{"formula": "SrNiBN", "sg": "P4/nmm, No. 129", "xc": "r²SCAN", "sunlight absorbed by an opaque piece [%]": 59, "daylight through a 10 nm film [%]": 39, "width of hyperbolic range [eV]": 0.00, "mean interband ε2 from 800 to 2500 nm": 11}
{"formula": "LaPtBi", "sg": "P63mc, No. 186", "xc": "r2SCAN+rVV10", "sunlight absorbed by an opaque piece [%]": 49, "daylight through a 10 nm film [%]": 23, "width of hyperbolic range [eV]": 0.00, "mean interband ε2 from 800 to 2500 nm": 19}
{"formula": "CeCuAsH", "sg": "P-3m1, No. 164", "xc": "r²SCAN", "sunlight absorbed by an opaque piece [%]": 56, "daylight through a 10 nm film [%]": 24, "width of hyperbolic range [eV]": 0.00, "mean interband ε2 from 800 to 2500 nm": 8.4}
{"formula": "CuAlSe2", "sg": "R3m, No. 160", "xc": "r²SCAN", "sunlight absorbed by an opaque piece [%]": 76, "daylight through a 10 nm film [%]": 67, "width of hyperbolic range [eV]": 0.00, "mean interband ε2 from 800 to 2500 nm": 0.70}
{"formula": "MoTe2", "sg": "C2/m, No. 12", "xc": "r2SCAN+rVV10", "sunlight absorbed by an opaque piece [%]": 59, "daylight through a 10 nm film [%]": 30, "width of hyperbolic range [eV]": 0.00, "mean interband ε2 from 800 to 2500 nm": 10}
{"formula": "Y4AuGaO", "sg": "Cmcm, No. 63", "xc": "r²SCAN", "sunlight absorbed by an opaque piece [%]": 47, "daylight through a 10 nm film [%]": 27, "width of hyperbolic range [eV]": 0.00, "mean interband ε2 from 800 to 2500 nm": 27}
{"formula": "CuAu-ordered CuInSe2", "xc": "r2SCAN+rVV10", "sunlight absorbed by an opaque piece [%]": 72, "daylight through a 10 nm film [%]": 57, "width of hyperbolic range [eV]": 0.00, "mean interband ε2 from 800 to 2500 nm": 3.1}
{"formula": "CaAgAs", "sg": "P-62m, No. 189", "xc": "r²SCAN", "sunlight absorbed by an opaque piece [%]": 61, "daylight through a 10 nm film [%]": 35, "width of hyperbolic range [eV]": 0.00, "mean interband ε2 from 800 to 2500 nm": 3.2}
{"formula": "Hg3Te2Se", "sg": "Imm2, No. 44", "xc": "r2SCAN+rVV10", "sunlight absorbed by an opaque piece [%]": 65, "daylight through a 10 nm film [%]": 38, "width of hyperbolic range [eV]": 0.00, "mean interband ε2 from 800 to 2500 nm": 4.8}
{"formula": "Sn6Se5S", "sg": "C2/m, No. 12", "xc": "r2SCAN+rVV10", "sunlight absorbed by an opaque piece [%]": 42, "daylight through a 10 nm film [%]": 10, "width of hyperbolic range [eV]": 0.00, "mean interband ε2 from 800 to 2500 nm": 21}
{"formula": "La4GeSb2Se", "sg": "P2/m", "xc": "r2SCAN+rVV10", "sunlight absorbed by an opaque piece [%]": 63, "daylight through a 10 nm film [%]": 45, "width of hyperbolic range [eV]": 0.00, "mean interband ε2 from 800 to 2500 nm": 14}
{"formula": "CuGa5O8", "sg": "F-43m, No. 216", "xc": "r²SCAN", "sunlight absorbed by an opaque piece [%]": 89, "daylight through a 10 nm film [%]": 96, "mean interband ε2 from 800 to 2500 nm": 0.71}